Formula	System	Method	Remark	Segregation energy from a substitutional site in bulk Cu (negative if bound) [eV]
Bi at the coincidence interface of Cu(111) with N-terminated TiN(111)	substituting for Cu 0.8 Å from the interface plane, one solute atom per 0.66 nm², matched at 4:3 surface cells, rotated by 30°, TiN strained by -2.4% and -2.4%	r²SCAN	not checked against measurements; an idealized interface, with no sites tried inside the TiN	0.77